Formula	Case	Theory	Result
gaseous LuBr3⁺	doublet, cation of: lutetium tribromide	ωB97X-D3(BJ)	Hirshfeld charge on the Lu atom 0.96 e; least positive Hirshfeld charge on one Br atom -0.12 e; most positive Hirshfeld charge on one Br atom 0.08 e; Hirshfeld spin population on the Lu atom 0.01; lowest Hirshfeld spin population on one Br atom 0.00; highest Hirshfeld spin population on one Br atom 0.49
gaseous LuO⁻	singlet, anion of: lutetium monoxide	ωB97X-D3(BJ)	Hirshfeld charge on the Lu atom -0.28 e; Hirshfeld charge on the O atom -0.72 e
gaseous LuMe3	name: trimethyllutetium	ωB97X-D3(BJ)	Hirshfeld charge on the Lu atom 0.91 e; Hirshfeld charge on each methyl ligand -0.30 e
gaseous LuI2⁻	singlet, anion of: lutetium diiodide	ωB97X-D3(BJ)	Hirshfeld charge on the Lu atom -0.12 e; Hirshfeld charge on each I atom -0.44 e
gaseous LuMe2⁻	singlet, anion of: dimethyllutetium	ωB97X-D3(BJ)	Hirshfeld charge on the Lu atom -0.10 e; Hirshfeld charge on each methyl ligand -0.45 e
gaseous Lu(OH)3⁻	doublet, anion of: trihydroxolutetium	ωB97X-D3(BJ)	Hirshfeld charge on the Lu atom 0.14 e; Hirshfeld charge on each hydroxo ligand -0.38 e; Hirshfeld spin population on the Lu atom 0.94; Hirshfeld spin population on each hydroxo ligand 0.02